Simulation summary

Ga2SSeTe (Cc), (010) facet, 10.3 Å thick film by LDA → electron affinity (EA) 4.41 eV
RaAs3 (C2/m), Cs substituting for Ra, 1 in 8 by MS0 (remark: doubtful: it includes the strain energy of another functional's geometry) → substitution energy 1.54 eV
Mo2WNbSi8 (P4/mmm) by r²SCAN → unit cell dimension a 3.219 angstrom, cell parameter along the c axis 15.85 angstrom
Ga6YCa2, thin film exposing the (10-10) face, approximately 13 Å in thickness, {11-20}-oriented in the parent hexagonal frame, cadmium in place of the outermost calcium by HSE → electron work function 4.57 eV
ordered In0.5Ga0.5N (Amm2), neutral point defect Va(N) (site 3 of 5), 32-atom cell, μi = μi(pure element) by PET-OMat-S (machine-learned potential) → defect formation energy 0.90 eV
Sn6Cu5Au (P-31m) by GGA-PBEsol → minimum optical phonon frequency ω_min at the Γ point (imaginary modes negative) 56.83 cm^-1
AmOCl (P4/nmm) by GGA-PBEsol (remark: doubtful) → density of states within about 0.4 eV of the Fermi energy 1.407 states/eV per atom, spin polarization near EF 100 %
FeSeS (P2_1/c), (010) facet, 5.5 Å thick film by HISS (remark: doubtful: the k-points may have missed a band edge, or a crossing of bands) → calculated energy gap 2.38 eV
PdTe5 (P2/m), (100) facet, 15.3 Å thick film by GGA-PBEsol → electron work function 4.68 eV
In3Sb2 (P-3m1), (10-10) facet, 17.0 Å thick film by vdW-DF-cx (remark: doubtful: it includes the strain energy of another functional's geometry) → surface energy 0.61 J/m^2
ZrTe5 (Cmcm), Sc substituting for Zr, 1 in 6 by HSE06+D3(BJ) (remark: doubtful) → substitution energy 0.05 eV
HfTiSe3Te (P21/m) by r2SCAN+rVV10 (remark: doubtful: the average over energy may be far from the value at the Fermi level itself, and can even change the other way) → density of states within about 0.4 eV of the Fermi energy 0.318 states/eV per atom
Bi2AgPd9 (P4/mmm) by HSE12 → density of states within about 0.4 eV of the Fermi energy 0.299 states/eV per atom
ordered CdS0.2Te0.8 (Cm), neutral point defect Cu(i), 30-atom cell, μi = μi(pure element) by SevenNet-l3i5+D3(BJ) (machine-learned potential) → defect formation energy 1.00 eV
Ag3SF2 (Immm) by PET-MAD-S 1.6 (machine-learned potential) → minimum optical phonon frequency ω_min at the Γ point (imaginary modes negative) 28.54 cm^-1
1T-TiTe2 (P-3m1) by HSE06+D3(BJ) → density of states within about 0.4 eV of the Fermi energy 0.300 states/eV per atom
Al2GaP3 (P6_3mc), neutral point defect Va(Ga), simulation box of 36 atoms by PBEsol+SOC (remark: doubtful: the moment doesn't fit the electron count, so bands are partly filled on this k-mesh) → total spin moment ms of the cell 1.118 μ_B, largest single-site spin moment (m_max) 0.248 μ_B, max. abs. orbital moment on a single atom 0.002 μ_B
CdPo (F-43m), (110) facet, 14.2 Å thick film by GGA-PBEsol → ionization potential 4.81 eV
Co7Fe (Fm-3m), point defect Al(Fe), on 1 of 4 sublattice sites by r²SCAN → density of states within about 0.4 eV of the Fermi energy 0.663 states/eV per atom, spin polarization near EF -60.94 %, total spin moment ms of the cell 57.51 μ_B, largest single-site spin moment (m_max) 2.904 μ_B
AuSbTe (C2/c), point defect S(Te), on 1 of 12 sublattice sites by HSE → calculated largest gap near EF 0.813 eV, calculated highest occupied to lowest unoccupied eigenvalue gap 0.813 eV
Cu6La2P3 (P-62m), (10-10) facet, 6.2 Å thick film by LDA → calculated energy gap 0.00 eV
Mn2NbS6, point defect As(S) (next to 1 Mn and 2 Nb) in a sheet, on 1 of 18 sublattice sites by r²SCAN → electron work function 5.46 eV
Pt3Co2 (I4/mmm), (110) facet, 3.8 Å thick film by r2SCAN+SOC → total magnetic moment per atom 1.15 μB per atom
SrCuGaN (P4/nmm) by PET-OMat-S (machine-learned potential) (remark: without LO-TO splitting) → maximum zone-center phonon frequency (no LO-TO splitting) 691 cm^-1
ZnCu2SiS4 (Pmn2_1), point defect Sb(Zn), on 1 of 4 sublattice sites by DSH → calculated largest gap near EF 1.276 eV, calculated highest occupied to lowest unoccupied eigenvalue gap 1.276 eV, total spin moment ms of the cell 1 μ_B, largest single-site spin moment (m_max) 0.330 μ_B; vs experimental value: undoped ZnCu2SiS4 (orthorhombic, wurtzite-derived, Pmn21): band gap = 3.04 eV
In6N5As (P31m), neutral As-on-In antisite (site 1 of 3), 36-atom cell by r²SCAN → average outward displacement of the defect's nearest neighbors -0.312 angstrom, largest atomic shift in the host crystal 0.314 angstrom
Cu2MgSiTeS3 (Pmn2_1) by GGA-PBEsol (remark: doubtful) → direction-averaged hole mass mh (harmonic mean) 0.655 mₑ
InPt3La2Si4 (P-4m2), neutral point defect Pt(Si) (site 2 of 3), 30-atom cell, μi = μi(pure element) by SOGGA (remark: doubtful: it includes the strain energy of another functional's geometry) → defect formation energy 1.42 eV
SnSc3N2 (P6_3/mmc), point defect P(N), on 1 of 12 sublattice sites by r²SCAN → unit cell dimension a 3.299 angstrom, cell parameter along the c axis 19.66 angstrom, avg. dopant–NN distance (6 neighbors) 2.458 angstrom, lattice volume change on a per-atom basis 3.054 %
TiBaO3 (C2/c), (010) facet, 10.8 Å thick film by r²SCAN → surface energy 0.60 J/m^2
Nb3V2N5 (P-6m2), As substituting for N (next to 3 Nb and 3 V), 1 in 20 by GGA-PBEsol → density of states within about 0.4 eV of the Fermi energy 0.226 states/eV per atom
AlB3N4 (P-43m), neutral point defect Va(N), 64-atom cell, μi = μi(pure element) by r²SCAN → defect formation energy 5.04 eV